Computed values

## S phase (MgCuAl2)
DFT-PBE results
ρ: 3.54 g/cc
E_hull (compound itself excluded from the hull): -47 meV/atom
atomization energy per atom: 3.16 eV atom⁻¹
D(EF): 0.28 per eV per atom

## C15 LaMg2 in Fd-3m, no. 227
DFT-PBE results
shear modulus G: 19 GPa
modulus of elasticity: 49 GPa

## K4MnMo3O12 in P-1, no. 2
r²SCAN+U results
heat of formation: -2.17 eV atom⁻¹

## Sb in P4_132, no. 213
DFT-PBE results
heat of formation: 0.26 eV atom⁻¹
measured: Sb (amorphous, IV explosive): formation enthalpy 2.54 kcal/mol, or 0.11 eV/atom (298 K)

## Sc3ZrAl2Si4 in Amm2, no. 38
DFT-PBE results
atomic volume: 17.4 A^3/atom

## KVO2 in I-42d, no. 122
DFT-r2SCAN results
ρ: 3.27 g/cc
atomization energy per atom: 5.04 eV atom⁻¹
D(EF): 0.02 per eV per atom

## Ca2Mg4Ta3N9 in P1, no. 1
DFT-r2SCAN results
heat of formation: -1.31 eV atom⁻¹

## Ba3P14 in R32, no. 155
r²SCAN+rVV10 results
heat of formation: -0.47 eV atom⁻¹